Relaxed structures from a DFT study of the reaction SiCl4* → SiCl3* + Cl* on Ni-terminated δ-Ni2Si(100) (axes b < a < c) precovered with 7.6 O per nm²

They can include metastable forms and reference structures, such as a clean host or a free molecule. Learned potentials proposed many of the starting structures, and made any amorphous part.

A slab (Ni48O8Si24), relaxed in rev-vdW-DF2 with the first 32 atoms held:
80
Lattice="10.2355 0 0 -0.551 10.2207 0 0 0 25" pbc="T T F"
Ni 0.311 1.679 6
Ni 7.85 4.234 6
Ni 5.154 6.789 6
Ni 2.457 9.344 6
Ni 4.737 0.949 6.646
Ni 2.041 3.504 6.646
Ni 9.58 6.059 6.646
Ni 6.883 8.614 6.646
Si 9.008 0.055 6.872
Si 6.311 2.61 6.872
Si 3.615 5.165 6.872
Si 0.918 7.72 6.872
Si 2.542 1.332 7.232
Si -0.155 3.887 7.232
Si 7.384 6.443 7.232
Si 4.687 8.998 7.232
Ni 8.507 2.226 7.459
Ni 5.81 4.782 7.459
Ni 3.114 7.337 7.459
Ni 0.417 9.892 7.459
Ni 6.777 0.401 8.104
Ni 4.081 2.956 8.104
Ni 1.384 5.511 8.104
Ni 8.923 8.067 8.104
Ni 0.762 2.154 8.508
Ni 8.3 4.709 8.508
Ni 5.604 7.264 8.508
Ni 2.907 9.819 8.508
Ni 9.268 0.329 9.154
Ni 6.571 2.884 9.154
Ni 3.874 5.439 9.154
Ni 1.178 7.994 9.154
Si 4.976 1.222 9.307
Si 2.265 3.762 9.335
Si 9.84 6.317 9.432
Si 7.143 8.87 9.377
Si 3.389 7.57 9.75
Si 8.747 2.517 9.755
Si 6.063 5.065 9.803
Si 0.666 10.161 9.79
Ni 2.762 1.577 9.931
Ni 4.934 9.272 9.95
Ni 0.081 4.145 10.038
Ni 7.667 6.716 9.957
Ni 7.234 0.839 10.52
Ni 4.439 3.448 10.521
Ni 1.829 5.94 10.535
Ni 9.411 8.502 10.611
Ni 7.902 4.334 10.948
Ni 5.366 6.947 10.942
Ni 0.29 1.727 11.028
Ni 2.541 9.313 10.976
Ni 4.585 1.015 11.516
Ni 1.949 3.417 11.587
Ni 6.908 8.774 11.622
Ni 9.565 6.201 11.686
Si 6.16 2.678 11.84
Si 9.071 0.139 12.109
Si 3.481 4.975 12.068
Ni 3.246 7.193 12.125
Si 1.072 7.737 12.076
Ni 8.35 2.37 12.171
Ni 5.673 4.818 12.228
Ni 0.5 10.034 12.248
Si 4.591 9.218 12.296
Si -0.135 3.575 12.811
Ni 6.604 0.67 12.878
Ni 4.04 2.896 12.938
Ni 1.483 5.599 12.907
Ni 8.988 8.289 13.131
Si 1.667 1.708 13.273
O 9.925 5.133 13.319
Si 5.888 7.049 13.262
O 8.373 0.837 13.474
O 7.229 7.944 13.495
O 0.553 8.495 13.496
O 4.554 8.082 13.602
O 3.102 1.771 14.022
O 5.858 5.606 13.951
O 0.555 2.681 14.058
